DFT results

At the HSE06 level, tetragonal AlZr2Hf [P4/mmm, no. 123] (remark: doubtful) shows an average Fermi velocity of 3.128 10⁵ m/s.
At the AM05 level, orthorhombic InAuNiPd [Pmmm, no. 47] (-1% biaxial strain in the (001) plane) (remark: doubtful) shows an average Fermi velocity of 4.103 10⁵ m/s.
According to r2SCAN+D3(BJ)-ATM, tetragonal ZnTi2La [P4/mmm, no. 123] (on the lattice of LaSc2Zn) has an average Fermi velocity of 1.861 10⁵ m/s.
At the PBEsol level, GaAs [P63/mmc] (remark: doubtful) shows an average Fermi velocity of 8.553 10⁵ m/s.
According to LDA, B2 PtAl [Pm-3m, no. 221] (remark: doubtful) has an average Fermi velocity of 9.309 10⁵ m/s.
At the PBEsol level, cubic Ni3Hf [Pm-3m, no. 221] (on the lattice of HfIr3) shows an average Fermi velocity of 1.580 10⁵ m/s and a largest on-site spin moment of 0.000 μB.
According to optB88-vdW, tetragonal AlAg2Cu [I4/mmm, no. 139] (remark: doubtful) has an average Fermi velocity of 12.24 10⁵ m/s.
At the LDA (VWN) level, orthorhombic InAu2Zr [Pmmm, no. 47] (remark: doubtful) shows an average Fermi velocity of 5.821 10⁵ m/s.